* Pd5TlAs [P4/mmm], +2% uniaxial strain along [100], other dimensions held: PBEsol average DOS within approximately ±0.2 eV of the Fermi level 0.160 states/eV per atom, E_strained − E_unstrained 4.310 meV per atom, uniaxial tensile stress (negative in compression) 4.215 GPa